* Si(100)-(2×1), with one NH2 and one H on each dimer, and every NH2 on the same side of the row, reaction N-H* + MoO2Cl2 → N-MoO2Cl* + HCl (first ligand exchange), 1.18 nm² cell: RPBE//r2SCAN+rVV10 (remark: not checked against measurements) energy of adsorption before reaction, with negative values for bound states 0.06 eV, reaction energy from separated reactants to separated products 0.59 eV, energy of the adsorbed products relative to the separated reactants, before desorption 0.26 eV, ΔE_des of the gaseous product 0.32 eV
* amorphous SiO2 with 4.1 OH groups per square nanometer, reaction O-H* + SiMe3(OEt) → O-SiMe3* + EtOH (first ligand exchange), in-plane supercell area 1.45 nm²: r2SCAN+rVV10 (remark: not checked against measurements; one patch of a glass that a learned potential made) energy of adsorption before reaction, with negative values for bound states -1.04 eV, reaction energy from separated reactants to separated products -0.46 eV, energy of the adsorbed products relative to the separated reactants, before desorption -1.14 eV, ΔE_des of the gaseous product 0.68 eV